Calculated properties

| Crystal | Symmetry | Case | Method | Remark | Result |
|---|---|---|---|---|---|
| Si(111), with one F on each top Si atom | - | etch step (*Si)3SiF + CF3(g) → (*Si)2SiF(CF3) + *Si• (CF3• breaking the Si-Si back bond), 1.15 nm² cell | rev-vdW-DF2//r2SCAN+rVV10 | not checked against measurements; its electronic state is in doubt | reaction energy relative to the separated reactants -0.14 eV |
| amorphous InGaZnO₄ (a-InGaZnO₄) | - | In atom (bonded to 6 O at 2.06 to 2.33 Å), quenched, defect-free, sample ID 8 | r2SCAN with semicore states | such values missed their lab check, which had only other elements; a learned potential made the glass | quadrupole coupling constant C_Q of ¹¹⁵In -251 MHz |
| wurtzite ZnO | P63mc | Mg on Zn's site next to a vacancy of Zn, charge 0, spin 1, about C1 symmetry, nucleus: Zn with 4 O at 1.93 to 2.01 Å, 2.01 Å from the atom with the most spin | PBEsol on HSE06 geometries | - | zinc-67 nuclear quadrupole coupling constant (NQCC) 7.97 MHz; site spin magnetisation (Voronoi-cell integration) 0.019 electrons |
| NH₃ adspecies on the Al termination of CuAl₂(001) (theta phase) | - | - | optB88-vdW//rev-vdW-DF2 | the same calculation in rev-vdW-DF2 missed its lab check on binding energies | harmonic free energy of adsorption at 10 Pa and 200 °C 0.23 eV; harmonic free energy of adsorption at 10 Pa and 300 °C 0.45 eV; harmonic free energy of adsorption at 10 Pa and 400 °C 0.66 eV |
| aqueous [Ta(C₃H₂O₄)(C₃H₃O₄)(OH)₂(H₂O)] complex | - | distorted octahedral, singlet, ligand bound by 3 carboxyl O, protonated at carboxyl O; ligand, in any protonation state: malonate | ωB97M-V/SMD//B3LYP-D4 with no outer waters | - | energy of the highest occupied molecular orbital -10.491 eV; E_LUMO (possibly a diffuse state) 0.398 eV; implicit-solvent free energy of solvation -156.6 kJ/mol; molecular dipole moment 11.40 D |
| Ru growth on Ru(0001) by thermal ALD with successive exposures to Ru(C₆H₆)(cyclohexa-1,3-diene), HI and H₂ | - | doses: 10 Pa for 2 s then 100 Pa for 10 s then 100 Pa for 10 s, with 5 s purges, chd: 1,3-cyclohexadiene | a mean-field microkinetic model on r2SCAN+rVV10//rev-vdW-DF2 (worse than guessing on published processes) | this model missed its lab check; the model has no sink for the precursor's carbon, so any that stays limits growth; no growth of Ru, with solid C favoured; that may be false, as this functional puts deposition too far uphill; a gap in growth may be false, as a full layer can jam in the model | net Ru deposition per ALD cycle at 200 °C 0.045 atoms/nm² |
| aluminum(III) oxide | - | primary knock-on oxygen atom, corundum phase, site bonded to 4 aluminum atoms, 190-atom box at 0 K, one simulation with 42.8 eV transferred to the atom, knocked about 3° off one of its bonds toward that neighbor, 3° from head-on with a bonded neighbor, 120° from the c direction, initial line of flight missing the aluminum atom 1.9 Å ahead by 0.1 Å | r2SCAN molecular dynamics | - | number of aluminum vacancies remaining 1; number of oxygen vacancies remaining 0.00; final count of defect atoms (interstitials + shifted atoms + antisites) 1; number of replacement atoms (excluding antisites) 0.00; final displacement of the primary knock-on atom 0.1 Å |
| single Al atom on freestanding pristine monolayer 1H-WS₂ | - | where the adatom comes to rest | r2SCAN+rVV10 | - | atoms-in-molecules (AIM) charge on Al 0.98 e; shortest Al–S interatomic distance 2.59 Å; shortest Al–W interatomic distance 3.34 Å |
| zinc-blende aluminum monophosphide | - | H replacing P | HSE06 | a charge may not be stable | (−1/0) defect level above the top of the valence band 2.21 eV; (−1/0) defect level below the bottom of the conduction band 0.08 eV |
| Si–Sn bond cleavage in SiH₂(OH)-SnH₃ (a cluster model of SiGeSn) by F⁻ in aqueous solution | - | 3 additional explicit water molecules, 1 M etchant, direct pathway without adduct formation | ωB97M-V/SMD//B3LYP-D4 | this method missed its lab check | ΔG_RC relative to isolated reactants (T = 25 °C) 22.5 kJ/mol; Gibbs free energy of the first transition state (Si-F bond formation and Si-Sn bond cleavage) relative to the separated reactants at 25 °C 48.6 kJ/mol; ΔG(INT) relative to isolated reactants (bond cleaved, new group on central atom, T = 25 °C) -14.0 kJ/mol; ΔG of TS2 vs. separated reactants (H transfer, 25 °C) 17.5 kJ/mol; ΔG(separated reactants → product complex) at 25 °C -50.1 kJ/mol |
| a-SiO₂ (4.1 OH/nm²) | - | reaction O-H* + Ru(EtCp)(NC4H4) → O-Ru(EtCp)* + pyrrole (Ru(EtCp)(NC4H4) = (ethylcyclopentadienyl)(pyrrolyl)ruthenium) at a full inhibitor layer of acetic acid (bound by AcOH + OH* → C2H3O2* + H2O; 3.4 per nm²), less one molecule per cell,, 1.45 nm² surface unit cell, gas-phase pressure of 10 Pa | transition-state theory on rev-vdW-DF2//r2SCAN+rVV10 | not checked against measurements; one patch of a glass that a learned potential made; the slab has a lower form; with estimated vibrations | lg(r_net / s⁻¹) per site, competing pathways excluded, T = 150 °C -7.0; lg(r_net / s⁻¹) per site, competing pathways excluded, T = 250 °C -6.1; lg(r_net / s⁻¹) per site, competing pathways excluded, T = 350 °C -5.4 |
| gaseous SnCl(NMe2)2⁺ | - | singlet, cation of: chlorobis(dimethylamido)tin | B2GP-PLYP-D3(BJ)//ωB97X-D3(BJ) | a ground state's spin is unsure | ΔE_elec(triplet − singlet) 0.13 eV |
| C49 zirconium disilicide | - | geometry optimized at the r²SCAN level, axis convention c < a < b | PBEsol | - | ρλ along the a axis at constant λ 21.4 ×10⁻¹⁶ Ω m²; product of bulk resistivity and electron mean free path for current along b, with constant mean free path 38.3 ×10⁻¹⁶ Ω m²; ρ₀λ product along c (constant mean free path approximation) 18.1 ×10⁻¹⁶ Ω m²; ρλ product (constant mean free path, from the direction-averaged conductivity) 23.4 ×10⁻¹⁶ Ω m² |
| m-hafnium(IV) oxide | - | complex formed by H at an interstitial site and C replacing O, oxygen site having 3 hafnium neighbours, mean distance 2.08 Å, excess of spin-up over spin-down worth 0 μB at charge +1 and 1 μB at charge 0 | DD-r2SCAN | it has rearranged away from the named sites; a lower electronic state was found; one charge is never the lowest (negative U); such values missed their lab check | optical ionization energy (vertical) for electron detrapping from charge 0 5.50 eV |
| the gas-phase reaction WOBr → WO + Br | - | - | ωB97M(2)//PBE0-D3(BJ) | not checked against measurements; spin-orbit coupling is treated only roughly; a ground state's spin is unsure | reaction enthalpy at 298 K 379.4 kJ/mol |
| gas-phase electron-impact dissociative ionization e + ZnFCl → ZnF⁺ + Cl + 2e | - | - | CCSD(T)//ωB97X-D3(BJ) | not checked against measurements | minimum energy thermochemically required for the reaction at 0 K 13.78 eV |
| bare diamond(100), with symmetric dimers (2×1) | - | removal of one surface atom as C(g), A = 1.01 nm² per surface cell | RPBE//r2SCAN+rVV10 | not checked against measurements; an upper bound; its electronic state is in doubt; r2SCAN+rVV10's magnetism here may be an artefact | lowest-energy removal cost among the sites examined, any ligands taken off the surface 9.75 eV |
| gaseous Ta(O)H | - | name: hydridooxotantalum | binary-encounter-Bethe (BEB) theory on Hartree-Fock orbitals with an ωB97M-V threshold | not checked against measurements; Hartree-Fock's electronic state may differ from DFT's; a ground state's spin is unsure | total electron-impact ionization cross section at 8 eV 0.0227 Å²; total electron-impact ionization cross section at 10 eV 0.358 Å²; total electron-impact ionization cross section at 12 eV 0.772 Å²; total electron-impact ionization cross section at 15 eV 1.79 Å²; total electron-impact ionization cross section at 20 eV 3.47 Å²; total electron-impact ionization cross section at 30 eV 5.39 Å² |
| a shorted capacitor of wurtzite GaN (0001) between Ti-ended TiN(111) electrodes | - | 8 cation planes thick, rock-salt TiN strained to fit the film, abrupt single-domain model, at the interface that the polarization points toward | r2SCAN+rVV10 | not checked against measurements; the electrode is strained by up to 6.6%; the film reconstructed here | areal density of contacts between nitrogen in the film and titanium in the electrode 34.2 per nm²; shortest N(film)–Ti(electrode) distance 2.30 Å; mean contact distance d(N_film–Ti_electrode) 2.31 Å; areal density of contacts between gallium in the film and titanium in the electrode 34.2 per nm²; shortest Ga(film)–Ti(electrode) distance 3.02 Å; mean contact distance d(Ga_film–Ti_electrode) 3.02 Å |
| gas-phase electron-impact dissociative ionization MoI₅ + e⁻ → I⁺ + MoI₄ + 2e⁻ | - | - | CCSD(T)//ωB97X-D3(BJ) | not checked against measurements; some of this molecule's thresholds have a large triples correction; includes a large, rough spin-orbit shift | minimum energy thermochemically required for the reaction at 0 K 10.89 eV |
| isolated Xe⁰–Lu⁰ atom pair | - | lowest state identified, atoms colliding head-on, vs. initial relative kinetic energy | scalar-relativistic CCSD(T) | not checked against measurements | r_min at 1 eV 2.688 Å; r_min at 3 eV 2.344 Å; r_min at 10 eV 1.970 Å; r_min at 30 eV 1.636 Å; r_min at 100 eV 1.289 Å; r_min at 300 eV 1.004 Å |
| reaction of H₂O₂ with Al(OH)F(H₂O)–OAl(OH)₂(H₂O) (model compound for Al₂O₃) in water that cleaves the Al–O linkage but not the reagent's O–O bond | - | 1 M etchant, 3 more waters treated explicitly, bond from the metal to the incoming group forms first | ωB97M-V/SMD//B3LYP-D4 | this method missed its lab check; the change with temperature is unreliable; the metal has fewer neighbors than in many solids, so may react far more easily than its film; the metal may hold too few waters; ωB97M-V's barriers on metals are below measured ones; forms with a further bridge, which can be much lower, were left out | overall free-energy barrier ΔG‡ (80 °C, largest climb from the reactants or any earlier minimum) 46.8 kJ/mol; log10(k_Eyring/s⁻¹) per bond at 80 °C with 1 mol/L etchant 5.9 |
| 4H-carborundum | P6₃mc, No. 186 | Pt replacing C, 4H phase, carbon k position, q = +2, 1×10²⁶ defects/m³, no scattering by free electrons or holes | r2SCAN + T-matrix and Boltzmann transport | this method missed its lab check on dopants that give free carriers | average mass-only phonon-defect scattering rate at 2 THz 5.1 ns⁻¹; average mass-only phonon-defect scattering rate at 3 THz 68 ns⁻¹; average mass-only phonon-defect scattering rate at 4 THz 840 ns⁻¹; average mass-only phonon-defect scattering rate at 6 THz 140 ns⁻¹; average mass-only phonon-defect scattering rate at 8 THz 62 ns⁻¹; average mass-only phonon-defect scattering rate at 12 THz 80 ns⁻¹ |
| diamond-cubic Ge | Fd-3m | S on Ge's site, in the growth that favours it most, with chemical potentials relative to the elements of -0.6 eV for S and 0 eV for Ge | r2SCAN with HSE06 band edges | an unsure finite-size correction; not checked against measurements | defect formation energy at mid-gap 2.08 eV |